PBEsol run on AlScLa2O6 in #12 finished: reciprocal of the direction-averaged inverse hole effective mass = 1.453 m_0
mBJ run on Zn5S3Se2 in R3m, -2.25% uniaxial strain along [0001] finished: reciprocal of the direction-averaged inverse hole effective mass = 0.573 m_0
MGGAC run on SnCdK2I6 in #146, +2% isotropic strain within the (0001) plane finished: reciprocal of the direction-averaged inverse hole effective mass = 0.860 m_0
PBEsol run on YLaCu2S4 in #119 finished: reciprocal of the direction-averaged inverse hole effective mass = 0.842 m_0
r2SCAN+rVV10 run on MoWAs2Br2 in #156, -1% isotropic strain within the (0001) plane finished: reciprocal of the direction-averaged inverse hole effective mass = 1.907 m_0, strain energy = 2.746 meV/atom, mean in-plane stress σ∥ (positive = tensile) = -2.089 GPa
LDA run on LiYBaTe3 in #11, keeping the BaYLiSe3 lattice (remark: doubtful: the gap is so narrow that the bands may be inverted) finished: reciprocal of the direction-averaged inverse hole effective mass = 0.440 m_0
MVS run on cubic perovskite NbKO3, at p = 4 GPa (remark: doubtful) finished: reciprocal of the direction-averaged inverse hole effective mass = 1.422 m_0
PBEsol+U+SOC run on ULi6O6 in #166, +2% isotropic strain within the (0001) plane finished: reciprocal of the direction-averaged inverse hole effective mass = 2.474 m_0, strain energy = 5.087 meV/atom, mean in-plane stress σ∥ (positive = tensile) = 3.482 GPa
LDA run on C6H4INO in #4 (remark: doubtful) finished: reciprocal of the direction-averaged inverse hole effective mass = 3.788 m_0
PBEsol run on In2CS in #122 finished: reciprocal of the direction-averaged inverse hole effective mass = 0.169 m_0, arithmetic mean of the Voigt and Reuss shear moduli = 37.78 GPa, VRH Young's modulus = 98.82 GPa, elastic stiffness constant C11 = 118.7 GPa, elastic stiffness constant C12 = 69.57 GPa
PBEsol run on Bi2Ge2O7 in #227, under uniaxial strain of +1.2% in the [001] direction (remark: doubtful) finished: reciprocal of the direction-averaged inverse hole effective mass = 2.587 m_0
TASK run on PbB2Se4 in #97 finished: reciprocal of the direction-averaged inverse hole effective mass = 0.488 m_0
r²SCAN run on MoLi2O4 in #227 (remark: doubtful) finished: reciprocal of the direction-averaged inverse hole effective mass = 1.897 m_0
WC run on MoLi2NaF6 in #148 finished: reciprocal of the direction-averaged inverse hole effective mass = 8.751 m_0
PBEsol run on RbLi2YCl6 in R-3 (remark: doubtful) finished: reciprocal of the direction-averaged inverse hole effective mass = 1.433 m_0
HLE17 run on dry ice (CO2), +3% uniaxial deformation along [110], cell otherwise fixed (remark: doubtful) finished: reciprocal of the direction-averaged inverse hole effective mass = 7.020 m_0